DFT results

We ran HSE12s on Zn substituting for Si in HfCu2Si2 (I4/mmm) (1 in 10) and found that its electronic density of states near the Fermi level (within about 0.4 eV) is 0.181 states/eV per atom.